Computed values

trigonal Hg<sub>2</sub>STe (space group P3m1), (11-20) surface, 6.6 Å film
functional: DFT-PBE
IP: 5.35 eV

beta-silicon nitride, (0001) surface, 4.4 Å film
functional: DFT-PBEsol
IP: 5.89 eV

AgP2 (space group P21/c), (001) surface, 10.9 Å film
functional: r2SCAN+D4
IP: 5.24 eV

rhombohedral Pb<sub>2</sub>SSe (space group R-3m), (11-20) surface, 8.5 Å film
functional: DFT (LDA)
IP: 4.87 eV

AlAs (aluminum arsenide), (1 1 0) surface, 10.1 Å film
functional: PW91
IP: 5.37 eV
measured: AlAs (F-43m): ionisation energy = 6 eV

rhombohedral CdZnTe<sub>2</sub> (space group R3m), (11-20) surface, 4.5 Å film
functional: DFT-PBEsol
IP: 5.45 eV

monoclinic Sb<sub>4</sub>S<sub>3</sub>Se<sub>3</sub> (space group Pm), sheet, 1 layer
functional: DFT (LDA)
remark: doubtful
IP: 5.47 eV

WSTe (space group P-3m1), sheet, 2 layers
functional: rev-vdW-DF2
IP: 5.88 eV

tetragonal HfTiO<sub>4</sub> (hafnium titanate) (space group I-4m2), (1 0 0) surface, 5.9 Å film
functional: DFT-PBE
IP: 6.63 eV

Pb6SSe2Te3 (space group C2/m), (010) surface, 13.2 Å film
functional: DFT-PBEsol
IP: 4.71 eV

ZnSnAsSb (space group R3m), (11-20) surface, 8.5 Å film
functional: DFT-PBEsol
IP: 4.67 eV

monoclinic La<sub>2</sub>YScO<sub>6</sub> (space group Cm), (0 1 0) surface, 7.5 Å film
functional: r2SCAN+D3(BJ)+SOC
IP: 4.39 eV

Ge2Si3 (space group C2/m), (100) surface, 9.8 Å film, hydrogen-capped
functional: RPBE
IP: 4.48 eV

scotlandite (lead sulfite), (0 1 0) surface, 10.6 Å film
functional: DFT (LDA)
IP: 6.45 eV

orthorhombic PbSn<sub>3</sub>O<sub>8</sub> (space group Cmmm), (1 0 0) surface, 6.8 Å film
functional: PBE+D3
IP: 7.52 eV

wurtzite lithium chloride, (10-10) surface, 3.4 Å film
functional: DFT (LDA)
IP: 7.82 eV

orthorhombic Sb<sub>2</sub>S<sub>3</sub> (antimony trisulfide) (space group Pnma), sheet, 2 layers
functional: r2SCAN+D3(BJ)
IP: 5.51 eV

orthorhombic Sn<sub>2</sub>SSe (space group Pmc2<sub>1</sub>), sheet, 3 layers
functional: DFT (r2SCAN)
remark: doubtful
IP: 4.61 eV

orthorhombic CaHgF<sub>4</sub> (space group Cmmm), (0 1 0) surface, 11.1 Å film
functional: DFT-PBEsol
IP: 7.08 eV

rhombohedral AgBiS<sub>2</sub> (silver bismuth sulfide) (space group R-3m), (11-20) surface, 8.1 Å film
functional: PW91
IP: 4.84 eV

tetragonal KInTe<sub>2</sub> (space group I4/mcm), (1 0 1) surface, 5.7 Å film
functional: RPBE+D3
IP: 4.40 eV

GeSb2SeTe3 (space group R3m), sheet, 1 layer
functional: HSE03
remark: doubtful
IP: 4.45 eV

diamond (carbon), (1 1 1) surface, 4.1 Å film, hydrogen-capped
functional: rSCAN
IP: 4.24 eV

rhombohedral MgCdTe<sub>2</sub> (space group R3m), (11-20) surface, 11.4 Å film
functional: DFT (r2SCAN)
IP: 5.79 eV